DFT results

At the r2SCAN+D3(BJ) level, IBr3 [P-1, no. 2] (under an applied pressure of 1 GPa) shows a mean atomic volume of 32.5 A^3/atom.
At the AM05 level, Ca2FeWO6 [Fm-3m, no. 225] (remark: doubtful: the cells may be in different spin or electronic states, so their differences needn't come from the stated change) shows a mean atomic volume of 11.4 A^3/atom.
According to PBEsol, Au2CuAg2Sn [R3m] has a mean atomic volume of 19.8 A^3/atom.
According to rVV10, In3GaSe2S2 [Cm, no. 8] has a mean atomic volume of 25.7 A^3/atom.